Simulation summary

## cubic Sr<sub>2</sub>FeH<sub>6</sub> (Fm-3m)
HSE06 results
calculated E<sub>g</sub>: 3.73 eV

## tetragonal Fe<sub>5</sub>B<sub>3</sub> (I4/mcm)
r2SCAN results
energy gain of the FM state over the most stable alternative spin configuration: 103 meV per magnetic atom

## monoclinic PmScSiO<sub>5</sub> (C2/c)
r2SCAN+rVV10 results
mean atomic volume: 12.8 A^3/atom

## tetragonal CrH<sub>2</sub> (I4/mmm), j: 0.35, double counting: fixed, bands: pbesol, kelvin: 600
PBEsol+DMFT at 600 K with J = 0.35 eV and a fixed double counting, paramagnetic results
PM-state E<sub>gap</sub> (DMFT): 0.0 eV
mass enhancement m*/m from DFT+DMFT: 1.56
Sommerfeld parameter γ per f.u. in dynamical mean-field theory (DMFT): 9.9 mJ/(mol K²)
largest screened local moment along one axis from paramagnetic DMFT: 0.57 μ_B
maximum DMFT instantaneous local moment √⟨m_z²⟩: 1.89 μ_B

## La6Gd2O11 (Pm), (001) surface
r2SCAN results
remark: may be polar
surface formation energy: 0.69 J m-2

## tetragonal CuWO<sub>3</sub> (P4mm)
r2SCAN results
magnetic moment per atom: 0.00 Bohr magnetons per atom

## tetragonal Zn<sub>3</sub>Fe<sub>2</sub>In<sub>4</sub>Te<sub>12</sub> (I-42m)
HSE06 results
calculated smallest direct gap: 1.43 eV
calculated E<sub>g</sub>^SOC: 1.26 eV

## TlLa2InO6 (P21/c)
HSE06 results
ΔE<sub>f</sub>: -2.32 eV/atom

## CsAgMoS4 (P4/n)
r2SCAN+rVV10 results
theoretical density: 4.02 g/cm3
E<sub>hull</sub> (compound itself excluded from the hull): 51 meV/atom
energy of cohesion: 3.97 eV/atom

## Cd5Mn2Fe8Ga6S28 (I-42m)
r2SCAN results
mean atomic volume: 22.0 A^3/atom

## monoclinic Zn<sub>2</sub>Ti<sub>3</sub>O<sub>8</sub> (P2<sub>1</sub>/c)
r2SCAN results
r2SCAN electronic dielectric constant: 4.32

## monoclinic Pd<sub>5</sub>As<sub>3</sub> (Pm)
r2SCAN+rVV10 results
mean atomic volume: 15.8 A^3/atom